DFT results

Formula  Symmetry  Method  Remark  Normalized volume derivative of the magnetic moment, (V/M)(dM/dV)  B [GPa]
La₄Co₃O₁₀  P2₁/c  r2SCAN+U  -  0.62  155
ScFeSi₂  Cmce  r²SCAN  -  2.51  136
TiNbZn  C2/m  r²SCAN  -  1.97  130
La₂MnPd₃Ge₄  P-4m2  r²SCAN  -  0.42  107
Pr₂Co₁₂P₇  P-6  r²SCAN  4f moments left out  1.08  186
La₂MnGaO₆  P2₁/c  r2SCAN+U  -  0.21  160
TiNb2O6  C2  r2SCAN+U  -  4.30  205
Gd₃Sb₅O₁₂  I-43m  r²SCAN  -  0.01  68.3
MnNi2PtN  P4/mmm  r²SCAN  -  1.33  209
VWO₄  Pbcn  r2SCAN+U  -  0.14  245
Fe₂Pd₅Pt₅  C2/m  r²SCAN  -  0.51  216
Ni6RuCu  P4/mmm  r²SCAN  -  0.98  213